When NpRh2Ge2 in I4/mmm is calculated with r2SCAN, the V/N is 18 Å^3/atom.
We ran r2SCAN on Al substituting for Ge in CoGeO3 in C2/c (1 in 8) (remark: doubtful) and found that its ΔE_sub is -3.5 eV.
When ullmannite-type IrBiSe (001) (film thickness 6.3 Å) is calculated with HSE06, the surface energy γ is 0.9 J m-2.
When substitutional As on the S site in triclinic HgZnC4N4S4 in P1 (1 out of 8) is calculated with r2SCAN, the ΔE_sub is 1.5 eV.
We ran PBEsol on substitutional Co on the Cu site in rhombohedral Ca2Pt3Cu in R-3m (1 out of 4) and found that its ΔE_sub is 0.5 eV.
When Ga substituting for Ge in Zr4Ni7Ge6 in Im-3m (1 in 12) is calculated with HSE12s, the electronic density of states near the Fermi level (within about 0.4 eV) is 0.608 states/eV per atom.
We ran LDA on tetragonal Ti2Ir5Rh in I4/mmm and found that its electronic density of states near the Fermi level (within about 0.4 eV) is 0.779 states/eV per atom.
We ran r²SCAN+D4 on tetragonal CaLa2ThN4 (100) in I4/mmm (film thickness 7.7 Å) and found that its surface energy γ is 0.9 J m-2.